Within DFT (PBE), intermetallic Zr$_{6}$FeIn$_{2}$ (P$\bar{6}$2m, hexagonal) is found to have a crystallographic density D$_{x}$ of 7.10 g/cm3, a signed distance to the hull of all other phases (positive above) of 24 meV atom⁻¹, an energy of cohesion of 5.43 eV per atom and a D(E$_{F}$) of 1.41 per eV per atom.